Calculated properties

With LDA, we obtain for D022 tantalum trialuminide a near-Fermi-level density of states (DOS, window half-width ≈ 0.4 eV) of 0.191 states/eV per atom.
With HISS, we obtain for La6BiO12 in R-3 a near-Fermi-level density of states (DOS, window half-width ≈ 0.4 eV) of 0.646 states/eV per atom.
Calculations on Nb2W in P-3m1 with PBEsol yield a near-Fermi-level density of states (DOS, window half-width ≈ 0.4 eV) of 0.931 states/eV per atom and a frequency of the highest optical mode at Γ in the computed cell of 254.2 cm⁻¹.
Calculations on Ba4CuPdO6 in C2/m with r²SCAN+rVV10 yield a near-Fermi-level density of states (DOS, window half-width ≈ 0.4 eV) of 0.175 states/eV per atom.
With r2SCAN, we obtain for Y6P3TeS2 in C2/m a near-Fermi-level density of states (DOS, window half-width ≈ 0.4 eV) of 0.327 states/eV per atom.
Calculations on Ca3W2N6 in I4/mmm with PBEsol yield a near-Fermi-level density of states (DOS, window half-width ≈ 0.4 eV) of 0.094 states/eV per atom.
Calculations on LaCdSi in Cmcm with PBEsol yield a near-Fermi-level density of states (DOS, window half-width ≈ 0.4 eV) of 0.640 states/eV per atom.
Calculations on Y2Co2SiGe in Imma with LDA yield a near-Fermi-level density of states (DOS, window half-width ≈ 0.4 eV) of 0.897 states/eV per atom.